First-principles data

Calculations on MgZrIrIn (space group F-43m) with SevenNet-0 (machine-learned potential) yield a lowest Γ-point phonon frequency excluding acoustic modes (imaginary reported as negative) of 73.33 cm⁻¹. Calculations on TiCoCu (space group I4mm) with MACE-MPA-0 (machine-learned potential) yield a lowest Γ-point phonon frequency excluding acoustic modes (imaginary reported as negative) of 165.9 cm⁻¹. Calculations on YInMn2O7 (space group Imma) with HSE06 hybrid DFT yield a lowest Γ-point phonon frequency excluding acoustic modes (imaginary reported as negative) of 17.60 cm⁻¹. Calculations on TiPt2Al5 (space group I4/mmm) with HSE12 yield a lowest Γ-point phonon frequency excluding acoustic modes (imaginary reported as negative) of 85.21 cm⁻¹. With SevenNet-0+D3(BJ) (machine-learned potential), we obtain for AgHg2GaS2Se2 (space group Cm) a lowest Γ-point phonon frequency excluding acoustic modes (imaginary reported as negative) of 16.09 cm⁻¹. With DFT (PBEsol), we obtain for Sc2Hf3Fe (space group P63/mmc) a lowest Γ-point phonon frequency excluding acoustic modes (imaginary reported as negative) of 40.81 cm⁻¹. Calculations on Au3TaS3Te (space group R3m) with MACE-MPA-0 (machine-learned potential) yield a lowest Γ-point phonon frequency excluding acoustic modes (imaginary reported as negative) of 14.22 cm⁻¹. With PET-OMat-S (machine-learned potential), we obtain for GeCoSi (space group Pnma) a lowest Γ-point phonon frequency excluding acoustic modes (imaginary reported as negative) of 47.02 cm⁻¹. With MACE-MPA-0 (machine-learned potential), we obtain for Pb3Se4 (space group Pbam) a lowest Γ-point phonon frequency excluding acoustic modes (imaginary reported as negative) of 12.55 cm⁻¹. Calculations on Ca2Ni4AgP3 (space group P-4m2) with DFT (PBEsol) yield a lowest Γ-point phonon frequency excluding acoustic modes (imaginary reported as negative) of 61.26 cm⁻¹. Calculations on C2As2F12N2Te4 (space group P21/c) (at 4 GPa) with r²SCAN+D3(BJ) yield a lowest Γ-point phonon frequency excluding acoustic modes (imaginary reported as negative) of 24.72 cm⁻¹. Calculations on Lu2ScO2 (space group I4/mmm) with DFT (PBEsol) yield a lowest Γ-point phonon frequency excluding acoustic modes (imaginary reported as negative) of 77.41 cm⁻¹. Calculations on Au2CuSn4 (space group R-3m) with DFT (PBEsol) yield a lowest Γ-point phonon frequency excluding acoustic modes (imaginary reported as negative) of 37.77 cm⁻¹. With EAM (force field), we obtain for Fe2Pd3Ni (space group C2/m) a lowest Γ-point phonon frequency excluding acoustic modes (imaginary reported as negative) of 95.21 cm⁻¹. Calculations on Hg2PoTe (space group P4/mmm) (+2% uniaxial strain along [110]) with DFT-LDA yield a lowest Γ-point phonon frequency excluding acoustic modes (imaginary reported as negative) of 12.27 cm⁻¹. With MACE-MPA-0 (machine-learned potential), we obtain for NbSn3S7Se (space group R3m) a lowest Γ-point phonon frequency excluding acoustic modes (imaginary reported as negative) of 43.58 cm⁻¹. Calculations on Ni2AuAl (space group P4/mmm) with r2SCAN meta-GGA yield a lowest Γ-point phonon frequency excluding acoustic modes (imaginary reported as negative) of 126.0 cm⁻¹. With DFT (PBEsol), we obtain for Mg2NCl (space group R-3m) a lowest Γ-point phonon frequency excluding acoustic modes (imaginary reported as negative) of 91.58 cm⁻¹. With MACE-MPA-0+D3(BJ) (machine-learned potential), we obtain for C3H5N3O8 (space group Cmc21) (at 4 GPa) a lowest Γ-point phonon frequency excluding acoustic modes (imaginary reported as negative) of -44.87 cm⁻¹. With WC, we obtain for SrLa2SnO6 (space group R-3) a lowest Γ-point phonon frequency excluding acoustic modes (imaginary reported as negative) of 121.3 cm⁻¹. Calculations on CrCu2ZnN (space group P4/mmm) with SevenNet-0 (machine-learned potential) yield a lowest Γ-point phonon frequency excluding acoustic modes (imaginary reported as negative) of 66.14 cm⁻¹. With EAM (force field), we obtain for Ni7Co (space group R-3m) a lowest Γ-point phonon frequency excluding acoustic modes (imaginary reported as negative) of 91.60 cm⁻¹. Calculations on Hf2MnPt9 (space group I4/mmm) with PET-OMat-S (machine-learned potential) (remark: not the ground state) yield a lowest Γ-point phonon frequency excluding acoustic modes (imaginary reported as negative) of 21.21 cm⁻¹. With PET-OMat-S (machine-learned potential), we obtain for AgZn2InSe4 (space group Pm) a lowest Γ-point phonon frequency excluding acoustic modes (imaginary reported as negative) of 21.01 cm⁻¹.